First-principles data

crystal; system; functional; remark; electron barrier shift ΔΦe at the upper interface (nonstoichiometric minus stoichiometric) [eV]
orthorhombic (Pca2_1) Hf0.5Zr0.5O2(001) ferroelectric capacitor with Mo(110) electrodes at zero bias; 8 cation planes thick, ordered alloy, bcc Mo strained to fit the film, abrupt single-domain model, polarization counted from cubic fluorite, with Nb in place of all the outermost cations and 1/2 O added for each outermost cation at its top interface, polarized toward the top interface; RPBE on r2SCAN+rVV10 geometries; not checked against measurements; 0.25